Simulation summary

Compound & Space group & System & Functional & Remark & Result \\
\hline
cluster of 3 Pt atoms on pristine, unpassivated wurtzite ZnO(10-10) & - & lowest form found, unreacted with the surface & rev-vdW-DF2 & the same calculation in r2SCAN+rVV10 missed its lab check; the intact adatom is only metastable; rests on an intact structure that is metastable against reacting with the surface; the flat form isn't level & energy gain per atom on clustering of isolated adatoms (positive if clustering is favorable) 1.03 eV; adatom detachment energy (one atom, final state an isolated adatom) 2.06 eV \\
AlF3 on Al-terminated D0₂₃-ZrAl3(110) & - & - & detailed balance with unit sticking on rev-vdW-DF2 & this method missed its lab check on binding energies & log10 of the thermal desorption rate constant k_des in s⁻¹ at 200 °C -7.0; log10 of the thermal desorption rate constant k_des in s⁻¹ at 300 °C -2.9; log10 of the thermal desorption rate constant k_des in s⁻¹ at 400 °C 0.0 \\
carbon interstitial near the heterointerface of an amorphous Al2O3 film on amorphous InGaZn4O7 & - & 1.3 Å into the amorphous Al2O3 from interface 2, bonded to 2 O + 1 Zn at charge +2, bonded to 1 Al + 1 In + 2 O at charge 0 & HISS & one site in one model; shallow levels aren't counted; includes a wider rearrangement of the stack; its depth differs with its charge & energetically favored charge state with the Fermi level at the top of the valence band of amorphous InGaZn4O7 2 e; stable charge state at the CBM of amorphous InGaZn4O7 0.00 e \\
the reaction Si(CH3)3(OC(CH3)(CHC(CH3)(O)))* → Si(CH3)2(OC(CH3)(CHC(CH3)(O)))* + CH3* on Ni(111) & - & - & r²SCAN+rVV10//rev-vdW-DF2 & not checked against measurements & reaction energy with each species adsorbed separately -0.28 eV \\
outward diffusion of H at the Co/Si-terminated CoSi2(110) surface & - & the most weakly bound atom of an adsorbed layer of 9.9 H atoms/nm² (8 per cell), with the others left on the surface, from its most stable site up to 2.15 Å deep to that on the surface & rev-vdW-DF2 & not checked against measurements; the saddle leads to a state with another adatom moved & overall activation barrier Ea (not ZPE-corrected) 0.08 eV \\
As on Si's site near the interface of SiO2 on Si0.75Ge0.25(001) strained to Si & - & 3.5 Å into the Si0.75Ge0.25 from interface 1 & TASK & one site in one model; shallow levels aren't counted & thermodynamically stable charge state for all Fermi levels in the Si0.75Ge0.25 gap 1 e \\
zinc-blende SiC (3C, F-43m) with 6.25% S substitution on the Si sublattice (3.0×10²¹ dopants/cm³) & - & periodic array of neutral dopants, at the undoped r2SCAN lattice, site symmetry 3m, no spin-orbit coupling & LAK on r²SCAN geometries & not checked against measurements; another form is close in energy, and other methods may prefer it & dopant-induced VB edge shift (host-core reference) -0.076 eV; unfolded spectral weight of the valence band maximum 83 %; VBM weight on S 3.7 % \\
IrSi & No. 62 & dissolved Ru, rich limits set by the pure elements or spontaneous vacancies, ignoring other compounds & optB86b-vdW on r²SCAN geometries & not checked against measurements & Ir-rich equilibrium activation enthalpy of interstitial diffusion, with its most stable site as the zero of energy 3.68 eV; Si-rich equilibrium activation enthalpy of interstitial diffusion, with its most stable site as the zero of energy 4.97 eV \\
amorphous In-Ga oxide (In:Ga = 2:1) & - & O atom (neighbours In at 2.17 Å (which has 5 O), In at 2.18 Å (6 O), In at 2.18 Å (5 O), In at 2.29 Å (6 O)), defect-free, quenched sample 7 & HSE06 ΔSCF on r²SCAN geometries & not checked against measurements; a learned potential made the glass & EB(O 1s) − ⟨EB(O 1s, defect-free film)⟩ 0.26 eV \\
product complex of the gas-phase reaction Ru(EtCp)(dmpd) + Si(NH2)4 → Ru(dmpd)(NH2) + Si(NH2)3(cyclo[C(CH2CH3)CHCHCHCH]) & - & singlet; second reactant: a molecular model of an amino group; surface modeled: silicon nitride; dmpd: 2,4-dimethylpentadienyl & ωB97M-V//ωB97X-D3(BJ) & not checked against measurements & enthalpy minus the summed enthalpies of the isolated reactants, all at 298 K 146.2 kJ/mol \\
gaseous Co(NO)(PMe3) & - & name: nitrosyl(trimethylphosphine)cobalt & ωB97M-V//ωB97X-D3(BJ) & not checked against measurements; spin-contaminated; a ground state's spin is unsure & adiabatic ionization energy 5.84 eV \\
amorphous HfO2 capacitor with TaN(001) electrodes and 4.8 excess O atoms per nm² & - & added O atom (bonded to 1 Ta at 2.02 Å and 2 Hf at 2.12 Å; 1.9 Å into the amorphous HfO2 from the electrode's outer plane) at interstitial O (1.9 Å into the amorphous HfO2 from the electrode's outer plane) in a stack & r²SCAN ΔSCF & atoms' shifts narrowly missed their lab check; one small model of the interface; the stack has a lower, rebuilt form; includes a wider rearrangement of the stack; the shift's zero is unsure by a few tenths of an eV & O 1s binding energy shift with respect to the average in defect-free amorphous HfO2 at 3–5.5 Å from the metal -0.99 eV \\
4H-SiC(0001), with one OH on each top Si atom & - & band of the O-H stretch of weakly hydrogen-bonded OH bonded to Si (one mode per cell) at the reacting site after the step O-H* + Hf(NMe2)4 → O-Hf(NMe2)3* + HNMe2, 1.0 nm² cell & r²SCAN+rVV10 & not checked against measurements; an idealized termination; the product may have lower forms & absolute IR intensity A per cell (E-field perpendicular to the surface) 20 km/mol \\
MgF2(110) facet & - & ligand transfer F* + SiBr4 → Br* + SiFBr3, which hands Br to a top Mg atom (originally bonded to 5 F), 1.58 nm² cell & r²SCAN+rVV10 & this method missed its lab check on barriers & energy barrier from the adsorbed state 0.68 eV; ΔETS (relative to the separated reactants) -0.09 eV; reverse barrier from the adsorbed products 0.52 eV \\
ZnTe & F-43m & vacancy of Te, net spin 0 μB at charge +2 and 1 μB at charge +1 & DFT-r2SCAN & one charge is never the lowest (negative U); one vibration describes it poorly; such barriers missed their lab check, and real ones can be far lower & classical e⁻ capture barrier (CCD curve crossing, q_initial = +2) 0.00 eV; electron capture barrier from Marcus theory (initial charge state +2) 0.01 eV; Eb,p (classical, CC diagram, q = +1 before capture) 0.03 eV; nonradiative hole capture barrier in the Marcus approximation, charge state +1 before capture 0.09 eV \\
Zn4SeS3 & No. 215 & substitutional nickel impurity at the zinc site, an ordered alloy & DFT-HSE06 & - & d_min(Ni–S), q = 0 2.30 Å; displacement of Ni from the lattice site in charge state 0 0.13 Å; d_min(Ni–S), q = -1 2.30 Å; displacement of Ni from the lattice site in charge state -1 0.13 Å \\